Calculations on p-type carriers in beta-mercury sulfide (F-43m, No. 216) with r2SCAN + spin-orbit coupling (remark: The undoped crystal's own electrons and holes change the coefficient by 10 μV/K or more up to 10¹⁹ per cm³ at 300 K, up to 10²⁰ at 600 K and up to 10²⁰ at 900 K, and the second set's often at heavier doping and lower temperature too. Those values, of which some even have their sign reversed, hang on the gap, and on giving electrons and holes the same relaxation time. r2SCAN usually makes a gap too narrow. HSE06 gives these bands a gap of 0.37 eV) yield a peak τ-scaled power factor σS²/τ at room temperature of 12 ×10¹⁰ W/(m K² s), a peak τ-scaled power factor σS²/τ at 600 K of 34 ×10¹⁰ W/(m K² s) and a peak τ-scaled power factor σS²/τ at 900 K of 63 ×10¹⁰ W/(m K² s).